First-principles data

gaseous Ag(CNMe), name: (methyl isocyanide)silver by ωB97M-V//ωB97X-D3(BJ) => cation relaxation energy (E_relaxed − E_neutral geometry) -0.26 eV, anion relaxation energy, E(relaxed) − E(at neutral geometry), for an anion in loosely bound fragments -1.21 eV
gaseous SiEt2Cl, name: chlorodiethylsilicon by ωB97M-V//ωB97X-D3(BJ) => cation relaxation energy (E_relaxed − E_neutral geometry) -1.11 eV, anion energy change on optimisation from the neutral molecule's geometry -0.77 eV
gaseous WO2(OEt)2, name: diethoxodioxotungsten by ωB97M-V//ωB97X-D3(BJ) => cation relaxation energy (E_relaxed − E_neutral geometry) -0.60 eV
gaseous FeO2, name: iron dioxide by ωB97M-V//ωB97X-D3(BJ) (remark: a ground state's spin is unsure; spin-contaminated; lacks the spin-orbit correction) => ΔE for cation relaxation from the neutral equilibrium structure to a rearranged structure -1.56 eV
gaseous CF3OCF3, name: bis(trifluoromethyl) ether by ωB97M-V//ωB97X-D3(BJ) => cation relaxation energy (E_relaxed − E_neutral geometry) -1.09 eV
gaseous RhMe(CO)4, name: tetracarbonyl(methyl)rhodium by ωB97M-V//ωB97X-D3(BJ) => cation relaxation energy (E_relaxed − E_neutral geometry) -1.08 eV
gaseous PhCN, name: benzonitrile by ωB97M-V//ωB97X-D3(BJ) => cation relaxation energy (E_relaxed − E_neutral geometry) -0.13 eV
gaseous MgBr(NH2), name: amidobromomagnesium by ωB97M-V//ωB97X-D3(BJ) => cation relaxation energy (E_relaxed − E_neutral geometry) -0.29 eV, anion energy change on optimisation from the neutral molecule's geometry -0.41 eV
gaseous TeEtF, name: ethylfluorotellurium by ωB97M-V//ωB97X-D3(BJ) => cation relaxation energy (E_relaxed − E_neutral geometry) -0.07 eV, anion energy change on optimisation from the neutral molecule's geometry -0.72 eV
gaseous Sb(SH)2, name: bis(sulfanyl)antimony by ωB97M-V//ωB97X-D3(BJ) => cation relaxation energy (E_relaxed − E_neutral geometry) -0.19 eV, anion energy change on optimisation from the neutral molecule's geometry -0.62 eV
gaseous SOF4, name: thionyl tetrafluoride by ωB97M-V//ωB97X-D3(BJ) => cation relaxation energy (E_relaxed − E_neutral geometry) -1.10 eV
gaseous Cu(NEtMe), name: (ethylmethylamido)copper by ωB97M-V//ωB97X-D3(BJ) => cation relaxation energy (E_relaxed − E_neutral geometry) -0.27 eV, anion energy change on optimisation from the neutral molecule's geometry -0.06 eV
gaseous ZrO, name: zirconium monoxide by ωB97M-V//ωB97X-D3(BJ) (remark: a ground state's spin is unsure; spin-contaminated; not a one-electron transition, so may not be a spectrum's first strong band) => cation relaxation energy (E_relaxed − E_neutral geometry) -0.03 eV
gaseous MoCl3(OEt), name: trichloro(ethoxo)molybdenum by ωB97M-V//ωB97X-D3(BJ) => cation relaxation energy (E_relaxed − E_neutral geometry) -0.41 eV, anion energy change on optimisation from the neutral molecule's geometry -1.00 eV
gaseous As(NH2)2, name: diamidoarsenic by ωB97M-V//ωB97X-D3(BJ) => cation relaxation energy (E_relaxed − E_neutral geometry) -0.71 eV
gaseous CuCl(PH3), name: chloro(phosphine)copper by ωB97M-V//ωB97X-D3(BJ) => cation relaxation energy (E_relaxed − E_neutral geometry) -0.13 eV
gaseous CClBr2I, name: dibromochloroiodomethane by ωB97M-V//ωB97X-D3(BJ) (remark: the ion is at best metastable) => ΔE for cation relaxation from the neutral equilibrium structure to a rearranged structure -0.26 eV
gaseous TiO(OH)2, name: dihydroxooxotitanium by ωB97M-V//ωB97X-D3(BJ) => cation relaxation energy (E_relaxed − E_neutral geometry) -1.30 eV, anion energy change on optimisation from the neutral molecule's geometry -0.27 eV
gaseous TiH2Cl, name: chlorodihydridotitanium by ωB97M-V//ωB97X-D3(BJ) => ΔE for cation relaxation from the neutral equilibrium structure to a rearranged structure -1.79 eV, anion energy change on optimisation from the neutral molecule's geometry -0.29 eV
gaseous BaI2, name: barium diiodide by ωB97M-V//ωB97X-D3(BJ) => ΔE for cation relaxation from the neutral equilibrium structure to a rearranged structure -1.10 eV, anion energy change on optimisation from the neutral molecule's geometry -0.16 eV
gaseous HfCl4(C2H4), name: tetrachloro(ethylene)hafnium by ωB97M-V//ωB97X-D3(BJ) (remark: DFT may falsely share the charge between the ion's pieces) => negative of the cation's reorganisation energy from the neutral geometry (cation fragments into a loose complex) -1.03 eV
gaseous NiCl2, name: nickel dichloride by ωB97M-V//ωB97X-D3(BJ) (remark: a ground state's spin is unsure; spin-contaminated) => cation relaxation energy (E_relaxed − E_neutral geometry) -0.09 eV
gaseous ReI2, name: rhenium diiodide by ωB97M-V//ωB97X-D3(BJ) => cation relaxation energy (E_relaxed − E_neutral geometry) -0.34 eV, anion energy change on optimisation from the neutral molecule's geometry -0.03 eV
gaseous PdCp(OH), name: (cyclopentadienyl)(hydroxo)palladium by ωB97M-V//ωB97X-D3(BJ) (remark: a ground state's spin is unsure) => cation relaxation energy (E_relaxed − E_neutral geometry) -0.40 eV, anion energy change on optimisation from the neutral molecule's geometry -0.50 eV